r2SCAN+rVV10 predicts that C15H15NO4S [P-1] has a quadrupole coupling size (S) of 10.0 MHz and a highest NQR line (S) of 5.11 MHz.
r²SCAN gives Co1 Mo1 Zn2 [P4mm] a quadrupole coupling size (Co) of 20.5 MHz and a highest NQR line (Co) of 4.39 MHz.
r²SCAN predicts that ScPdAl4 [Cmcm] has a quadrupole coupling size (Pd) of 68.0 MHz and a highest NQR line (Pd) of 19.9 MHz.
r²SCAN predicts that Al3 Cu1 F12 K2 [R-3m] has a quadrupole coupling size (Cu) of 24.8 MHz, a highest NQR line (Cu) of 12.4 MHz, a field gradient Vzz (Al) of -2.53 ×10²¹ V/m², a field gradient's asymmetry (Al) of 0.04, a quadrupole coupling size (Al) of 8.96 MHz and a highest NQR line (Al) of 2.69 MHz.
r2SCAN+rVV10 predicts that C30H28Cl2N4O2Pt [P-1] has a quadrupole coupling size (Cl) of 43.0 MHz and a highest NQR line (Cl) of 21.5 MHz.
r²SCAN gives Au2 Ga1 Sr2 [C2/c] a quadrupole coupling size (Ga) of 4.21 MHz and a highest NQR line (Ga) of 2.33 MHz.
r²SCAN gives Ca2 Ge1 Pd6 [C2/m] a quadrupole coupling size (Ge) of 44.7 MHz and a highest NQR line (Ge) of 7.43 MHz.
r²SCAN predicts that Ca2Ni2Si [C2/c] has a quadrupole coupling size (Ni) of 13.5 MHz, a highest NQR line (Ni) of 7.75 MHz, a field gradient Vzz (Si) of -2.46 ×10²¹ V/m² and a field gradient's asymmetry (Si) of 0.46.